{"compound": "Nb5Ge3(101)/TaSb2(001) interface", "method": "r2SCAN+rVV10", "interface separation energy [J/m^2]": 3.71, "d_min (film–substrate) [angstrom]": 2.57, "contact potential across the interface [eV]": 0.02}
{"compound": "Ti2AlC(0001)/Ir3Si(101) interface", "method": "r2SCAN+rVV10", "interface separation energy [J/m^2]": 6.23, "d_min (film–substrate) [angstrom]": 2.44, "contact potential across the interface [eV]": -0.36}
{"compound": "I4/mmm Pt2Si(112) on R3m BaTiO3(11-20)", "method": "r2SCAN+rVV10", "remark": "this method failed a lab check: work of separation", "interface separation energy [J/m^2]": 1.23}
{"compound": "R-3m B13C2(0001) on P21/c MoO2(010)", "method": "r2SCAN+rVV10", "interface separation energy [J/m^2]": 4.12, "d_min (film–substrate) [angstrom]": 1.41, "contact potential across the interface [eV]": -0.80}
{"compound": "P63/mmc VP(10-10) on P6322 CaTa4O11(10-12)", "method": "r2SCAN+rVV10", "remark": "this method failed a lab check: work of separation", "interface separation energy [J/m^2]": 1.00}
{"compound": "Cs2PtC2(10-10)/CuGaSe2(103) interface", "method": "r2SCAN+rVV10", "interface separation energy [J/m^2]": 0.47, "d_min (film–substrate) [angstrom]": 3.35, "interface dipole [eV]": -3.15}
{"compound": "Ta2Se3(10-1)/Ta2C(10-10) interface", "method": "r2SCAN+rVV10", "interface separation energy [J/m^2]": 1.98, "d_min (film–substrate) [angstrom]": 2.51, "contact potential across the interface [eV]": 0.76}
{"compound": "Zn(0001) on ZrN(110) (rock salt structure)", "method": "r2SCAN+rVV10", "work of interfacial separation per unit area [J/m^2]": 2.31, "interfacial work of adhesion (bounded above by 2γ of the metal) [J/m^2]": 1.15, "contact angle (CA) [°]": 0, "metal–substrate distance [angstrom]": 2.31}
{"compound": "SrV2O6(100)/HfS2(0001) interface", "method": "r2SCAN+rVV10", "interface separation energy [J/m^2]": 0.06, "d_min (film–substrate) [angstrom]": 2.25, "interface dipole [eV]": -0.18}
{"compound": "WS2(0001)/Bi2GeTe4(0001) interface", "method": "r2SCAN+rVV10", "interface separation energy [J/m^2]": 0.26, "d_min (film–substrate) [angstrom]": 3.48, "interface dipole [eV]": 0.05}
{"compound": "NbC(100)/HfB12(100) interface", "method": "r2SCAN+rVV10", "interface separation energy [J/m^2]": 2.96, "d_min (film–substrate) [angstrom]": 1.51, "contact potential across the interface [eV]": -0.96}
{"compound": "BaCu4S3(011)/InS(010) interface", "method": "r2SCAN+rVV10", "interface separation energy [J/m^2]": 1.06, "d_min (film–substrate) [angstrom]": 2.25, "interface dipole [eV]": -1.10}